Computed values

Si(100)-2×1 with the dangling bond of every dimer atom saturated by one Cl, etch step (*Si)2(*SiCl)SiCl + HCl(g) → (*Si)(*SiCl)SiCl2 + *SiH (HCl breaking the Si-Si back bond; biaxially strained by +2%), cell area 1.23 nm² / RPBE//r²SCAN+rVV10 (remark: not checked against measurements) / pre-reaction adsorption energy (negative = favorable): 0.05 eV / energy change on forming the product from the separated reactants: 0.80 eV
hydroxylated (101) face of α-cristobalite (SiO2) bearing 4.9 Q³ silanols per nm², etch step (*O)2(*S)SiF + HCl(g) → (*O)2SiClF + *SH (HCl breaking the Si-S back bond; S in place of one of the site's O neighbours), cell area 1.63 nm² / r²SCAN+rVV10 (remark: not checked against measurements) / pre-reaction adsorption energy (negative = favorable): -0.31 eV / energy change on forming the product from the separated reactants: 0.58 eV